Computed values

NiPdB in Fdd2, #43 by r2SCAN -> bulk modulus 214 GPa